Computed values

SnGeO4 (P2/c, #13); r2SCAN; enthalpy of formation: -1.8 eV per atom